DFT results

In$_5$Ga in Cmmm | r2SCAN meta-GGA | V$_{zz}$(Ga): 4.31 ×10²¹ V/m² | η of the EFG at Ga: 0.12 | Ga NQCC (absolute value): 17.8 MHz | highest ν$_{NQR}$(Ga): 8.94 MHz
La$_2$AuZnGe$_2$ in Pmm2 | r2SCAN meta-GGA | V$_{zz}$(Zn): 2.78 ×10²¹ V/m² | η of the EFG at Zn: 0.29 | Zn NQCC (absolute value): 8.20 MHz | highest ν$_{NQR}$(Zn): 2.42 MHz
PdAs in P6$_3$/mmc | r2SCAN meta-GGA | V$_{zz}$(As): 1.41 ×10²¹ V/m² | η of the EFG at As: 0.00 | As NQCC (absolute value): 10.6 MHz | highest ν$_{NQR}$(As): 5.29 MHz
Mg2FeTa2O8 in C2/c | r2SCAN+U | V$_{zz}$(Ta): 16.1 ×10²¹ V/m² | η of the EFG at Ta: 0.39 | Ta NQCC (absolute value): 1231 MHz | highest ν$_{NQR}$(Ta): 260 MHz
Ag$_2$CdGeO$_4$ in I$\bar{4}$ | r2SCAN meta-GGA | V$_{zz}$(Cd): 20.4 ×10²¹ V/m² | η of the EFG at Cd: 0.00 | V$_{zz}$(Ge): -0.82 ×10²¹ V/m² | η of the EFG at Ge: 0.00 | Ge NQCC (absolute value): 3.89 MHz | highest ν$_{NQR}$(Ge): 0.648 MHz
Na6BiF12 in P-1 | r2SCAN meta-GGA | V$_{zz}$(Bi): -11.4 ×10²¹ V/m² | η of the EFG at Bi: 0.95 | Bi NQCC (absolute value): 117 MHz | highest ν$_{NQR}$(Bi): 17.9 MHz
Ti4AlSnN2 in P-6m2 | r2SCAN meta-GGA | V$_{zz}$(Al): -4.24 ×10²¹ V/m² | η of the EFG at Al: 0.00 | Al NQCC (absolute value): 15.0 MHz | highest ν$_{NQR}$(Al): 4.51 MHz | V$_{zz}$(Sn): -25.8 ×10²¹ V/m² | η of the EFG at Sn: 0.00
CaPt4Ga2 in P42/mnm | r2SCAN meta-GGA | V$_{zz}$(Ca): 1.36 ×10²¹ V/m² | η of the EFG at Ca: 0.55 | Ca NQCC (absolute value): 1.34 MHz | highest ν$_{NQR}$(Ca): 0.278 MHz | V$_{zz}$(Ga): 8.09 ×10²¹ V/m² | η of the EFG at Ga: 0.05